DFT results

Within r²SCAN+rVV10 with PBEsol's Born charges and ε∞, anatase TiO2:Gd,Ta (1 Gd and 1 Ta at Ti sites, 16-formula-unit cell) (lowest in energy of the arrangements tried, relaxed to σij = 0, P1 space group, ideal anatase frame with a ≤ b, one domain, fixed-strain response at 0 K) (remark: this method missed its lab check; the cell is polar, so this may be a frozen ferroelectric's response) is found to have a mean zero-frequency dielectric permittivity ε(0) of 45.7, a static εr (E ∥ a) of 51.5, a zero-frequency dielectric constant for E ∥ b of 56.1 and a c-axis static dielectric constant of 29.5.
halite-structure MgO with 1 Al on the Mg sublattice and 1 N on the O sublattice, 16 formula units per cell (lowest-energy ordering found, stress-free, I4mm symmetry, pseudocubic a ≤ b ≤ c, single-domain clamped crystal at 0 K) was studied in r²SCAN+rVV10 with PBEsol's Born charges and ε∞ (remark: this method missed its lab check; r2SCAN+rVV10 misses the rise in permittivity seen in real (Be,Mg)O films), where its mean zero-frequency dielectric permittivity ε(0) equals 10.7, its static εr (E ∥ a) equals 10.5, its zero-frequency dielectric constant for E ∥ b equals 10.8 and its c-axis static dielectric constant equals 10.8.
Within GGA-PBEsol, tetragonal Hf0.5Zr0.5O2:Ti (P42/nmc, Ti at 12.5% of cations) (film constrained in plane to the (111) net of the polar phase, biaxially strained by -2%, own lowest-energy orientation, alloy modeled by one Hf14Zr14Ti4O64 SQS) (remark: the same calculation in r2SCAN+rVV10 missed its lab check; the tetragonal cell is distorted, and is tetragonal only on average; linear only in small fields) is found to have a mean static dielectric constant at fixed strain of 41.0, a clamped out-of-plane static dielectric constant, with the fourfold axis tilted about 55° from the normal of 46.5, a smallest eigenvalue of the static εr tensor at zero strain change of 20.8, an intermediate principal component of the static permittivity tensor (clamped) of 44.0 and a maximum principal static dielectric constant, strain-clamped of 58.3.
vacancy-compensated Lu-doped HfO2 (monoclinic, P21/c) with 6.25% Lu on cation sites and 1.56% vacancies on O sites (film constrained in plane to the (111) net of the polar phase, biaxially strained by -2%, own lowest-energy orientation, alloy modeled by one Hf30Lu2O63 SQS) was studied in r²SCAN (remark: not checked against measurements; the monoclinic phase is strongly distorted), where its mean static dielectric constant at fixed strain equals 20.7, its static out-of-plane κ at fixed strain, long axis ≈55° and twofold axis ≈55° from the film normal, normal within its acute angle equals 20.6, its orientationally averaged ε∞ equals 4.50, its smallest eigenvalue of the static εr tensor at zero strain change equals 15.0, its intermediate principal component of the static permittivity tensor (clamped) equals 20.4 and its maximum principal static dielectric constant, strain-clamped equals 26.8.
a SrTiO3-based perovskite alloy with 4 Bi on the Sr sublattice and 4 Sc on the Ti sublattice per 8 formula units (single special quasi-random cell, stress-free bulk, Cc, pseudocubic a ≤ b ≤ c, single domain, 0 K, fixed strain) was studied in r²SCAN+rVV10 with PBEsol's Born charges and ε∞ (remark: this method missed its lab check; the cell is polar, so this may be a frozen ferroelectric's response; omits the quantum motion that keeps real SrTiO3 non-polar), where its mean zero-frequency dielectric permittivity ε(0) equals 44.2, its static εr (E ∥ a) equals 59.6, its zero-frequency dielectric constant for E ∥ b equals 36.5 and its c-axis static dielectric constant equals 36.5.
polar orthorhombic (Pca21) ZrO2 with Gd on 12.5% of the cation sites and compensating vacancies on 3.12% of the O sites ((001) film at +2% biaxial strain, one quasi-random Zr28Gd4O62 cell) was studied in LDA (remark: not checked against measurements; a more distorted form of the stress-free polar phase is lower), where its mean static dielectric constant at fixed strain equals 26.9, its κ along the surface normal of the film (static, fixed strain) equals 30.3, its orientationally averaged ε∞ equals 5.30, its long-axis (a) static dielectric constant, strain-clamped equals 22.2, its κ along b (static, fixed strain) equals 28.3 and its ε33^S (static, polar axis c) equals 30.3.
TiO2 in the rutile structure with Ti partially replaced by P and Li (3 and 1, respectively, in 16 formula units) (minimum-energy configuration among those tried, relaxed to σ = 0, SG P1, ideal rutile axes a ≤ b, one domain, 0 K, constant strain) was studied in LDA (remark: the same calculation in r2SCAN+rVV10 missed its lab check; the rutile cell can't hold a distortion that may lower it; the cell is polar, so this may be a frozen ferroelectric's response; undoped rutile TiO2 comes out much too soft), where its mean zero-frequency dielectric permittivity ε(0) equals 47.2, its static εr (E ∥ a) equals 41.8, its zero-frequency dielectric constant for E ∥ b equals 49.0 and its c-axis static dielectric constant equals 50.8.
TiO2 in the rutile structure with Ti partially replaced by Zn and Ta (2 and 4, respectively, in 12 formula units) (lowest arrangement found, stress-free, space group Cmmm, the ideal rutile cell's axes a ≤ b, single domain at 0 K and fixed strain) was studied in LDA (remark: the same calculation in r2SCAN+rVV10 missed its lab check; undoped rutile TiO2 comes out much too soft), where its mean zero-frequency dielectric permittivity ε(0) equals 97.6, its static εr (E ∥ a) equals 108, its zero-frequency dielectric constant for E ∥ b equals 108 and its c-axis static dielectric constant equals 76.3.
the tetragonal phase of Hf0.5Zr0.5O2 (space group P42/nmc) with N and F substituted on 3.12% and 3.12% of the anion sites, respectively (fully relaxed, single Hf16Zr16O60N2F2 SQS) was studied in LDA (remark: the same calculation in r2SCAN+rVV10 missed its lab check; the tetragonal cell is distorted, and is tetragonal only on average), where its mean static dielectric constant at fixed strain equals 37.0, its smallest eigenvalue of the static εr tensor at zero strain change equals 20.7, its intermediate principal component of the static permittivity tensor (clamped) equals 41.6 and its maximum principal static dielectric constant, strain-clamped equals 48.6.
Within HSE, oxygen-deficient, yttrium-doped HfO2 in the tetragonal P42/nmc structure (compensating vacancies on 3.12% of O sites, dopants on 12.5% of cation sites and filling one by one the adjacent cation layers stacked along b of the polar cell) (Hf28Y4O62 supercell, zero stress) (remark: the same calculation in r2SCAN+rVV10 missed its lab check; the tetragonal cell is distorted, and is tetragonal only on average) is found to have a mean static dielectric constant at fixed strain of 25.3, a smallest eigenvalue of the static εr tensor at zero strain change of 21.8, an intermediate principal component of the static permittivity tensor (clamped) of 25.4 and a maximum principal static dielectric constant, strain-clamped of 28.7.
Within r²SCAN+rVV10, monoclinic (P21/c) Hf0.5Zr0.5O2 with Mg on 6.25% of the cation sites and compensating vacancies on 3.12% of the O sites (clamped to the polar phase's (111) plane at -2% biaxial strain, in its own lowest orientation, one quasi-random Hf15Zr15Mg2O62 cell) (remark: not checked against measurements; the monoclinic phase is strongly distorted) is found to have a mean static dielectric constant at fixed strain of 21.7, a static out-of-plane κ at fixed strain, long axis ≈55° and twofold axis ≈55° from the film normal, normal within its acute angle of 21.1, an orientationally averaged ε∞ of 4.62, a smallest eigenvalue of the static εr tensor at zero strain change of 16.9, an intermediate principal component of the static permittivity tensor (clamped) of 21.1 and a maximum principal static dielectric constant, strain-clamped of 27.0.
Within GGA-PBEsol, monoclinic ZrO2 of space group P21/c doped with Al at a 6.25% cation-site fraction and Cl at a 3.12% anion-site fraction (fully relaxed, single Zr30Al2O62Cl2 SQS) is found to have a mean static dielectric constant at fixed strain of 20.5, a smallest eigenvalue of the static εr tensor at zero strain change of 17.5, an intermediate principal component of the static permittivity tensor (clamped) of 21.0 and a maximum principal static dielectric constant, strain-clamped of 23.0.
Within GGA-PBEsol, anion-site S-doped P21/c monoclinic HfO2 at 6.25% of anion sites (Hf32O60S4 supercell, zero stress) is found to have a mean static dielectric constant at fixed strain of 20.5, a smallest eigenvalue of the static εr tensor at zero strain change of 17.3, an intermediate principal component of the static permittivity tensor (clamped) of 21.1 and a maximum principal static dielectric constant, strain-clamped of 23.2.
La/Na co-substituted Sr4Ti3O10 (Ruddlesden-Popper phase, 1 La and 1 Na replacing Sr in 2 f.u.) (lowest-energy arrangement found, stress-free, space group P1, axes of the ideal Ruddlesden-Popper cell with a ≤ b, single domain at 0 K, clamped strain) was studied in GGA-PBEsol (remark: the same calculation in r2SCAN+rVV10 missed its lab check; the Ruddlesden-Popper cell can't hold tilts that may lower it; the cell is polar, so this may be a frozen ferroelectric's response), where its mean zero-frequency dielectric permittivity ε(0) equals 108, its static εr (E ∥ a) equals 157, its zero-frequency dielectric constant for E ∥ b equals 139 and its c-axis static dielectric constant equals 27.8.
Within r²SCAN+rVV10, tetragonal (P42/nmc) Hf0.5Zr0.5O2 with La on 9.38% of the cation sites and P on 9.38% of the cation sites (stress-free, one quasi-random Hf13Zr13La3P3O64 cell) (remark: this method missed its lab check; the tetragonal cell is distorted, and is tetragonal only on average) is found to have a mean static dielectric constant at fixed strain of 32.5, a smallest eigenvalue of the static εr tensor at zero strain change of 26.7, an intermediate principal component of the static permittivity tensor (clamped) of 31.1 and a maximum principal static dielectric constant, strain-clamped of 39.8.
magnesium-doped monoclinic ZrO2, S.G. P21/c, 3.12% cation-site doping, O-site vacancies 1.56% compensating and 3.12% uncompensated (fully relaxed, single Zr31MgO61 SQS) was studied in LDA (remark: not checked against measurements), where its mean static dielectric constant at fixed strain equals 19.8, its orientationally averaged ε∞ equals 6.08, its smallest eigenvalue of the static εr tensor at zero strain change equals 16.5, its intermediate principal component of the static permittivity tensor (clamped) equals 20.7 and its maximum principal static dielectric constant, strain-clamped equals 22.1.